We ran LDA on CO2 (P6_222) and found that its electron band mass is 1.16 m_e.

When V2Se5 (Pmmn) is calculated with r²SCAN, the electron band mass is 0.93 m_e.

We ran AM05 on CsY2TlTe4 (P-6m2) and found that its electron band mass is 0.53 m_e.

We ran r²SCAN on Mg2Cd4Se5S (P1) and found that its electron band mass is 0.15 m_e.

When high-pressure delta-V2O5 is calculated with r²SCAN (remark: doubtful), the electron band mass is 1.30 m_e.

When Tl2Ag2SeS (Ima2) is calculated with r²SCAN (remark: doubtful), the electron band mass is 0.19 m_e.

When CsRbAgAs (P2_1/m) (lattice fixed to that of CsRbAgSb) is calculated with HSE, the electron band mass is 0.23 m_e.

When GaB4As3PSb (P1) (-1% (100) biaxial strain) is calculated with GGA-PBEsol, the electron band mass is 0.30 m_e.

When BaMg2P2O8 (P-3) (-2% (0001) biaxial strain) is calculated with HSE, the electron band mass is 0.51 m_e.

When TlVF8 (Amm2) (uniaxial [001] strain of -1%) is calculated with r²SCAN, the electron band mass is 0.56 m_e.

We ran r²SCAN+rVV10+SOC on C2H4O2SSe (Pc) (pressurized to 4.5 GPa) and found that its electron band mass is 0.82 m_e.

When Al4BP5 (R3m) is calculated with HSE (remark: doubtful), the electron band mass is 0.23 m_e.